DFT results

Sn/a-Al2O3 gate stack; r2SCAN with HSE06 band edges (remark: a learned potential made the glass; doubtful); EF − Ev at the interface 4.13 eV
film of RbDyS2(10-11) on Si(100); r2SCAN+rVV10; work of interfacial separation 0.996 J/m^2; shortest interatomic distance across the interface 2.21 Å; interface dipole -2.29 eV